Computed values

Eu1 H2 O4 Sn2 (space group P21) | r2SCAN+rVV10 | magnetic moment: 0.0 μB per atom
ordered Zr0.5Ti1.5Fe (space group P4/mmm) | r²SCAN | site moments (Fe): 1.54 μB
Cd1 Hg1 S1 Se1 (space group R3m) | r2SCAN+rVV10 | mean Bader charge (Hg): 0.46 e | mean Bader charge (Cd): 0.91 e | mean Bader charge (Se): -0.54 e | mean Bader charge (S): -0.84 e
Cr1 O11 P4 (space group P21/c) | r2SCAN+U | hole mass (at 2° from [101]): 16 m_e
NiGaAl4 (space group I41/amd) | r²SCAN | mean Bader basin volume (Ni): 30.9 Å³ | mean Bader basin volume (Ga): 30.6 Å³ | mean Bader basin volume (Al): 9.2 Å³
Al4 Co1 Ni2 Pd1 (space group R-3m) | r²SCAN | formation energy: -0.7 eV per atom
B2 Ni1 W2 (space group Immm) | r²SCAN | colour CIELAB (L*): 78 | colour CIELAB (a*): -2 | colour CIELAB (b*): 4 | colour CIELAB (C*): 5
Au6 Mg1 (space group P4/mmm) | r²SCAN | reflectance (450 nm): 51 % | reflectance (550 nm): 67 % | reflectance (633 nm): 77 % | reflectance (650 nm): 78 %